DFT results

formula & space group & system & functional & remark & result \\
\hline
Cu$_2$ZnSnSeS$_3$ & P1 & - & DFT-r2SCAN & - & rms displacement at 298 K (Cu, a) 0.127 Å; rms displacement at 298 K (Cu, b) 0.129 Å; rms displacement at 298 K (Cu, c) 0.124 Å; rms displacement at 298 K (Zn, a) 0.112 Å; rms displacement at 298 K (Zn, b) 0.111 Å; rms displacement at 298 K (Zn, c) 0.109 Å \\
RbAgThSe$_3$ & Cmcm & 300 K & r2SCAN+rVV10 & - & lattice thermal conductivity 1.6 W/(m K); isotopically pure lattice thermal conductivity 1.6 W/(m K); lattice thermal conductivity in 100 nm grains 1.2 W/(m K); lattice thermal diffusivity 1.1 mm²/s; isochoric heat capacity 1.37 MJ/(m³ K); heat capacity weighted anharmonic linewidth percent of frequency 2.3 \\
Sr$_2$CaAs$_2$ & Ibam & - & HSE06 + spin-orbit coupling & - & undoped Seebeck coefficient (a, 900 K) -961 μV/K; undoped Seebeck coefficient (b, 900 K) -11 μV/K; undoped Seebeck coefficient (c, 900 K) -346 μV/K \\
BaY$_2$Te$_4$ & Pnma & - & r2SCAN+rVV10 & - & rms displacement at 298 K (Te, a) 0.105 Å; rms displacement at 298 K (Te, b) 0.099 Å; rms displacement at 298 K (Te, c) 0.106 Å \\
NaEuGeO$_4$ & Pnma & 300 K & DFT-r2SCAN & - & lattice thermal conductivity within one 100 nm grain (a) 2.1 W/(m K); lattice thermal conductivity within one 100 nm grain (b) 3.0 W/(m K); lattice thermal conductivity within one 100 nm grain (c) 2.5 W/(m K) \\
Rb2(N3)I & P4/mbm & - & r2SCAN+rVV10 & - & rms displacement along one axis at 298 K (Rb) 0.150 Å; rms displacement along one axis at 298 K (N) 0.151 Å; rms displacement along one axis at 298 K (I) 0.146 Å \\
LiCaN & Pnma & 600 K & DFT-r2SCAN & - & median free path (heat carriers) 9.6 nm; median speed (heat carriers) 3.9 km/s; median lifetime (heat carriers) 2.2 ps \\
Co3Cr4(PO4)6 & P-1 & - & r2SCAN+U & - & mean phonon frequency (Co) 198 cm-1; mean phonon frequency (Cr) 317 cm-1; mean phonon frequency (P) 645 cm-1; mean phonon frequency (O) 534 cm-1 \\
Mg3Ir & P63cm & - & DFT-r2SCAN & - & resistivity at 300 K 13 μΩ cm \\
MgGa$_2$TeO$_6$ & C2/c & 600 K & DFT-r2SCAN & - & lattice thermal conductivity (a) 3.6 W/(m K); lattice thermal conductivity (b) 3.0 W/(m K); lattice thermal conductivity (c) 4.5 W/(m K) \\
AuInS$_2$ & P6$_3$/mmc & - & r2SCAN + spin-orbit coupling & The undoped crystal's own electrons and holes change the coefficient by 10 μV/K or more up to 10¹⁸ per cm³ at 900 K, and the second set's often at heavier doping and lower temperature too. Those values hang on the gap, and on giving electrons and holes the same relaxation time. r2SCAN usually makes a gap too narrow. HSE06 gives these bands a gap of 1.82 eV & undoped conductivity over relaxation time (a, 900 K) 0.0051 ×10¹⁸ per Ω m s; undoped conductivity over relaxation time (c, 900 K) 0.0094 ×10¹⁸ per Ω m s \\
nickel manganite & Imma & 600 K & r2SCAN+U & - & cubic forces at classical thermal displacements percent of harmonic 23; four phonon percent of heat carrying phonons scattering 7; tunnelling percent of conductivity 6 \\